Calculated properties

PBEsol gives ZnCdTi4O10 [Amm2, #38] an E_f of -2.57 eV atom⁻¹.

HSE06 predicts that Zn3Sn2SiP6 [C2, #5] has an E_f of -0.28 eV atom⁻¹.

HSE06 gives Co4HfZrGe4 [Cmmm, #65] an E_f of -0.30 eV atom⁻¹.

AM05 predicts that VGaF3 [Pm-3m, #221] has an E_f of -1.89 eV atom⁻¹.

r2SCAN gives NbAlC [P4/nmm] an E_f of -0.31 eV atom⁻¹.

r2SCAN+SOC gives Ga4SeSTe4 [P1, #1] (remark: doubtful: it includes the strain energy of another functional's geometry) an E_f of -0.51 eV atom⁻¹.

RPA@r2SCAN gives HfZr2MoN4 [P3m1, #156] an E_f of -1.29 eV atom⁻¹.

r2SCAN gives Pb2AlNbO6 [Fm-3m, #225] an E_f of -2.36 eV atom⁻¹.

MS-B86bl gives La2PtMgN [P4/mmm, #123] an E_f of -0.84 eV atom⁻¹.

PBEsol predicts that AlGaAsSb [R3m] has an E_f of -0.18 eV atom⁻¹.

PBEsol+D3(BJ) predicts that ordered Mg0.75Zn0.25S [R-3m, #166] has an E_f of -1.52 eV atom⁻¹.

LDA predicts that Ag5SnSb [P4/mmm, #123] has an E_f of 0.07 eV atom⁻¹.